Q: What does PBEsol give for inverse perovskite CInSc₃ (using the Sc₃AlC cell parameters)?
A: The density of states within about 0.2 eV of the Fermi level is 0.149 states/eV per atom.